DFT results

formula	space group	system	method	remark	result
orthorhombic antiperovskite Sr$_{3}$SiO	-	holes	r²SCAN+SOC	The undoped crystal's own electrons and holes change the coefficient by 10 μV/K or more up to 10¹⁸ per cm³ at 600 K and up to 10¹⁹ at 900 K, and the second set's often at heavier doping and lower temperature too. Those values hang on the gap, and on giving electrons and holes the same relaxation time. r2SCAN usually makes a gap too narrow. HSE06 gives these bands a gap of 0.71 eV	Seebeck coefficient at 600 K (doping 1e+21 per cm³) 53 μV/K
chekhovichite (Bi$_{2}$Te$_{2}$O$_{5}$(TeO$_{3}$)$_{2}$)	-	holes	hybrid DFT (HSE06)	The holes are so heavy that they may hop rather than move in bands, which the calculation assumes	Seebeck coefficient at 600 K (doping 1e+18 per cm³) 742 μV/K; Seebeck coefficient at 600 K (doping 1e+19 per cm³) 543 μV/K; Seebeck coefficient at 600 K (doping 1e+20 per cm³) 345 μV/K; Seebeck coefficient at 600 K (doping 1e+21 per cm³) 150 μV/K
Sc2GeO5	C2/c	holes	r²SCAN+SOC	-	Seebeck coefficient at 600 K (doping 1e+21 per cm³) 125 μV/K
anti-PbCl2-type dicesium sulfide	-	mobile electrons	HSE06+SOC	-	Seebeck coefficient at 600 K (doping 1e+18 per cm³) -438 μV/K; Seebeck coefficient at 600 K (doping 1e+19 per cm³) -246 μV/K; Seebeck coefficient at 600 K (doping 1e+20 per cm³) -98 μV/K
cubic antiperovskite copper palladium nitride	-	holes	HSE06+SOC	-	Seebeck coefficient at 600 K (doping 1e+18 per cm³) 5 μV/K; Seebeck coefficient at 600 K (doping 1e+19 per cm³) 9 μV/K; Seebeck coefficient at 600 K (doping 1e+20 per cm³) 43 μV/K; Seebeck coefficient at 600 K (doping 1e+21 per cm³) 36 μV/K
LaYCu$_{2}$O$_{2}$S$_{2}$	P4mm	mobile electrons	HSE06+SOC	-	Seebeck coefficient at 600 K (doping 1e+19 per cm³) -282 μV/K; Seebeck coefficient at 600 K (doping 1e+20 per cm³) -120 μV/K
Ba$_{2}$Ni$_{3}$O$_{8}$	C2/m	holes	HSE06+SOC	-	Seebeck coefficient at 600 K (doping 1e+18 per cm³) 774 μV/K; Seebeck coefficient at 600 K (doping 1e+19 per cm³) 575 μV/K; Seebeck coefficient at 600 K (doping 1e+20 per cm³) 377 μV/K; Seebeck coefficient at 600 K (doping 1e+21 per cm³) 181 μV/K
magnesium metavanadate (MgV$_{2}$O$_{6}$)	C2/c	holes	HSE06+SOC	-	Seebeck coefficient at 600 K (doping 1e+18 per cm³) 772 μV/K; Seebeck coefficient at 600 K (doping 1e+19 per cm³) 574 μV/K; Seebeck coefficient at 600 K (doping 1e+20 per cm³) 376 μV/K; Seebeck coefficient at 600 K (doping 1e+21 per cm³) 188 μV/K
Ba$_{4}$InSbO$_{8}$	Cmmm	holes	HSE06+SOC	-	Seebeck coefficient at 600 K (doping 1e+18 per cm³) 741 μV/K; Seebeck coefficient at 600 K (doping 1e+19 per cm³) 543 μV/K; Seebeck coefficient at 600 K (doping 1e+20 per cm³) 346 μV/K; Seebeck coefficient at 600 K (doping 1e+21 per cm³) 164 μV/K
Na$_{2}$BeB$_{2}$O$_{5}$	C2/c	holes	HSE06+SOC	The holes are so heavy that they may hop rather than move in bands, which the calculation assumes	Seebeck coefficient at 600 K (doping 1e+18 per cm³) 846 μV/K; Seebeck coefficient at 600 K (doping 1e+19 per cm³) 648 μV/K; Seebeck coefficient at 600 K (doping 1e+20 per cm³) 450 μV/K; Seebeck coefficient at 600 K (doping 1e+21 per cm³) 251 μV/K
Sr3SbN	P63/mmc	electrons	HSE06+SOC	-	Seebeck coefficient at 600 K (doping 1e+18 per cm³) -580 μV/K; Seebeck coefficient at 600 K (doping 1e+19 per cm³) -384 μV/K; Seebeck coefficient at 600 K (doping 1e+20 per cm³) -198 μV/K; Seebeck coefficient at 600 K (doping 1e+21 per cm³) -60 μV/K
cesium octafluororhenate(VII) (CsReF$_{8}$)	P4/nmm	holes	HSE06+SOC	The holes are so heavy that they may hop rather than move in bands, which the calculation assumes	Seebeck coefficient at 600 K (doping 1e+18 per cm³) 838 μV/K; Seebeck coefficient at 600 K (doping 1e+19 per cm³) 640 μV/K; Seebeck coefficient at 600 K (doping 1e+20 per cm³) 441 μV/K; Seebeck coefficient at 600 K (doping 1e+21 per cm³) 237 μV/K